HSE06 gives a Na substitutional on Ge in Sc5Ge3 (P63/mcm, hexagonal) (1 in 12) an energy of substitution of 4.79 eV.
rev-vdW-DF2 gives a Ru substitutional on S (3-fold site) in Sb2AsS2 (C2/m, monoclinic) (1 in 12) (remark: doubtful: it includes the strain energy of another functional's geometry) an energy of substitution of 2.95 eV.
r2SCAN gives Hg substituting for Al (site 1 of 2) in Al4Zr2C5 (C2/m) (1 in 12) an energy of substitution of 5.83 eV.
LDA predicts that a Cl substitutional on S (site 5 of 5) in Pb2Sn2HgS5 (Cm, monoclinic) (1 in 15) (remark: doubtful: it includes the strain energy of another functional's geometry) has an energy of substitution of -0.11 eV.
r2SCAN predicts that a Te substitutional on Se (site 2 of 3) in a sheet of PtSSe (1 in 9) has an energy of substitution of 0.23 eV.
HSE06 gives a Sc substitutional on Hf in SrHfPt (P4/nmm, tetragonal) (1 in 8) an energy of substitution of -0.25 eV.
r2SCAN predicts that Mn substituting for Cd (site 1 of 2) in MgCd3Te4 (Pmm2) (1 in 12) has an energy of substitution of -0.06 eV.
HSE06 gives a La substitutional on Y in 3R-YCuO2 (1 in 7) (remark: doubtful: it includes the strain energy of another functional's geometry) an energy of substitution of 0.60 eV.
MS2 predicts that a P substitutional on S (next to 1 Pt and 2 Sn) in Sn2PtS6 (C2/m, monoclinic) (1 in 18) (remark: doubtful: it includes the strain energy of another functional's geometry) has an energy of substitution of 2.09 eV.
HSE06 gives a Pd substitutional on Au in AuAg2 (Immm, orthorhombic) (1 in 9) an energy of substitution of -0.37 eV.
PET-OMat-S (machine-learned potential) gives Au substituting for Ge in post-perovskite MgGeO3 (Cmcm) (1 in 6) an energy of substitution of 5.85 eV.
r2SCAN predicts that an O substitutional on N (next to 4 Sc and 2 Y) in Y2Sc3InN6 (P2/m, monoclinic) (1 in 12) has an energy of substitution of -2.74 eV.
PET-OMat-S (machine-learned potential) gives a Cd substitutional on Ca in Ba2CaBiO6 (R-3, rhombohedral) (1 in 4) an energy of substitution of 4.16 eV.
HSE06 predicts that a Ni substitutional on Pd (14-fold site) in MgYPd5P2 (P4/mmm, tetragonal) (1 in 20) (remark: doubtful: it includes the strain energy of another functional's geometry) has an energy of substitution of 1.20 eV.
LDA predicts that As substituting for Ge in CaGeO3 perovskite (Pnma) (1 in 8) (remark: doubtful: it includes the strain energy of another functional's geometry) has an energy of substitution of 2.80 eV.
LDA predicts that an Al substitutional on Zn (site 3 of 3) in Mg3Cd2Zn3O8 (Pm, monoclinic) (1 in 6) (remark: doubtful: it includes the strain energy of another functional's geometry) has an energy of substitution of -3.31 eV.
PBEsol predicts that Cr substituting for Si in Ag2ZnSiO4 (Pc) (1 in 4) has an energy of substitution of 3.36 eV.
HSE06 gives an In substitutional on Cd (site 1 of 4) in Cd6S5Se (R3, rhombohedral) (1 in 12) (remark: doubtful: it includes the strain energy of another functional's geometry) an energy of substitution of 1.23 eV.
SCAN+rVV10 predicts that Cr substituting for Al in Fe3Al (Fm-3m) (1 in 8) (remark: doubtful: it includes the strain energy of another functional's geometry) has an energy of substitution of 0.85 eV.
r²SCAN+rVV10 predicts that a Hf substitutional on Nb in TiNb2Mo3 (P4/mmm, tetragonal) (1 in 8) has an energy of substitution of 0.45 eV.
PET-OMat-S (machine-learned potential) gives Nb substituting for Zr in HfZr2TiSi8 (Amm2) (1 in 8) an energy of substitution of 0.73 eV.
PET-OMAD-S (machine-learned potential) gives a Cl substitutional on Br (site 2 of 2) in Rb2TaF2Br4 (C2/m, monoclinic) (1 in 16) an energy of substitution of -0.36 eV.
PET-OMAD-S (machine-learned potential) predicts that a Mg substitutional on Ag (site 1 of 2) in Pt3Ag4 (R3, rhombohedral) (1 in 16) has an energy of substitution of -1.58 eV.
PBEsol predicts that a Te substitutional on Se in Bi4SeS (P-3m1, trigonal) (1 in 6) has an energy of substitution of 0.33 eV.